compound	symmetry	system	functional	result
triclinic C5H7ON3S·3H2O	P-1, No. 2	Si substituting for C	the study of a defect (r²SCAN+rVV10, along one configuration coordinate)	full width at half-maximum (FWHM) of the defect-related PL band at 300 K 0.63 eV; defect Huang-Rhys factor S 3.7
Nb6Cu7	R-3m	(01-12) surface	r2SCAN meta-GGA	work function Φ 4.23 eV
trigonal Al3Ca3O14SbSi2	P321, No. 150	-	HSE06 hybrid DFT	net spin moment 0.00 Bohr magnetons per atom
CsBF4	Pnma	-	r2SCAN meta-GGA	high-frequency dielectric constant ε_∞ (r2SCAN) 1.93
monoclinic AgO8SbW2	C2/m, No. 12	-	r²SCAN+rVV10	conduction-band effective mass 7.48 m0
Sc5W2C7	C2/m	-	r²SCAN+rVV10	ΔE_f -0.55 eV atom⁻¹
monazite-type O4PbSe	-	-	derived from HSE06, and from the study of self-trapping (r²SCAN+rVV10, with the carrier's self-interaction removed), with any spin-orbit correction	computed bandgap with any SOC correction, minus the depth of the hole polaron level 3.26 eV
rhombohedral HgS2Zn	R3m, No. 160	(01-18)-oriented surface	r2SCAN meta-GGA	surface formation energy 0.34 J/m^2
tetragonal In2SnY	P4/mmm, No. 123	-	r2SCAN meta-GGA	D_calc 7.24 g/cc; energy relative to competing phases 12 meV/atom; crystal binding energy relative to isolated atoms 3.54 eV atom⁻¹; total DOS at the Fermi energy 0.42 per eV per atom
hexagonal BGeTa2	P6_3/mmc, No. 194	-	r2SCAN meta-GGA	mean atomic volume 14.7 Å³/atom
orthorhombic Dy2Se3	Pnma, No. 62	-	the study of doping limits (r²SCAN, against HSE06's band edges)	n-type doping limit (E_CBM − E_F) -1.22 eV; p-type doping limit relative to the valence band maximum -0.15 eV; larger of the n-type and p-type doping limits -0.15 eV
tetragonal CrGe16P32Zn15	I-4, No. 82	-	HSE06 hybrid DFT	ΔE_f -0.27 eV atom⁻¹